## InGaZnO4 (amorphous, low density, 5.53 g/cm³), O atom (bonded to 2 In and 2 Zn; 3.42 Å from the defect) at interstitial H (charge -1; as a hydroxyl; nearest metals Zn at 2.4 Å, Ga at 2.5 Å, In at 2.5 Å, In at 2.8 Å and Ga at 3.2 Å)
HSE06 on r2SCAN geometries results
remark: such values missed their lab check; a learned potential made the glass; metals trap two of the electrons, and in HSE06 such forms are almost never as stable as charge +1; includes a lasting rearrangement of the glass; the sign means little, as η is near 1
oxygen-17 quadrupolar coupling C_Q: -3.12 MHz